Simulation summary

reaction cymene* + O* → cyclo[C(CH(CH3)2)CHCHC(CH2)CHCH]* + OH* on Ru(0001), cymene: p-cymene by RPBE//rev-vdW-DF2 => reaction barrier referenced to the separately adsorbed reactants 1.26 eV
H* + Ti(CH3)Br3* → CH4* + TiBr3* on Al-terminated Al3Ti(110) by rev-vdW-DF2 (remark: this method missed its lab check) => reaction barrier referenced to the separately adsorbed reactants 0.95 eV
reaction of adsorbed cyclo[CCH(O)CH2CH2CHCHCH2CH2] with adsorbed O to adsorbed cyclo[CCH(O)CH2CH2CCHCH2CH2] and OH on Ir(111) by rev-vdW-DF2 (remark: this method missed its lab check) => reaction barrier referenced to the separately adsorbed reactants 1.39 eV
elementary step Al(C2H5)3F* + TiF3* → Al(C2H5)2F* + Ti(C2H5)F3* on the Al-terminated (110) surface of γ-TiAl by rev-vdW-DF2 (remark: this method missed its lab check; a lower minimum lies just before the saddle) => reaction barrier referenced to the separately adsorbed reactants 0.67 eV
Pt(CH3)2* + H* → Pt(CH3)* + CH4* step on the (111) surface of Pt by rev-vdW-DF2 (remark: this method missed its lab check) => reaction barrier referenced to the separately adsorbed reactants 0.84 eV
CH3CH2OH* + Br* → CH3CH2O* + HBr* step on the (110) surface of W by r2SCAN+rVV10//rev-vdW-DF2 (remark: the same calculation in rev-vdW-DF2 missed its lab check) => reaction barrier referenced to the separately adsorbed reactants 1.44 eV
reaction MoF* + H* → Mo* + HF* on Mo/N-terminated β-Mo2N(001) by optB88-vdW//rev-vdW-DF2 (remark: the same calculation in rev-vdW-DF2 missed its lab check; the saddle is only one stage's, and another may be higher; DFT didn't follow the whole path) => reaction barrier referenced to the separately adsorbed reactants 2.28 eV
CHCHCHCHCHCHCCH* + O* → CHCHCHCHCHCHCC* + OH* step on the (111) surface of Cu by r2SCAN+rVV10//rev-vdW-DF2 (remark: the same calculation in rev-vdW-DF2 missed its lab check; close to its periodic image, so may depend on the cell's size) => reaction barrier referenced to the separately adsorbed reactants 0.86 eV
CHCHCHCHCH* + O* → CHCHCCHCH* + OH* step on the (110) surface of Mo by RPBE//rev-vdW-DF2 => reaction barrier referenced to the separately adsorbed reactants 1.51 eV
reaction TiI4* + Si* → TiI3* + SiI* on Si-terminated C49-TiSi2(021) (axes a < c < b) by optB88-vdW//rev-vdW-DF2 (remark: the same calculation in rev-vdW-DF2 missed its lab check; the surface itself rearranges) => reaction barrier referenced to the separately adsorbed reactants 0.37 eV
conversion of the adsorbates Al(CH3CH(CH2)CH3)3Cl and Ir(CO)3 into the adsorbates Al(CH3CH(CH2)CH3)2Cl and Ir(CH3CH(CH2)CH3)(CO)3 on IrAl(110) terminated by a mixed Al–Ir layer by optB88-vdW//rev-vdW-DF2 (remark: the same calculation in rev-vdW-DF2 missed its lab check; a bond is so stretched that an adsorbate may be little more than its pieces; the barrier may be far too high, as the path may not begin at the reactant's lowest pose; the path may not begin at the reactant's pose) => reaction barrier referenced to the separately adsorbed reactants 1.30 eV
CHC(O)CHC(C)O* + O* → CC(O)CHC(C)O* + OH* step on the (211) surface of Rh by rev-vdW-DF2 (remark: this method missed its lab check) => reaction barrier referenced to the separately adsorbed reactants 1.24 eV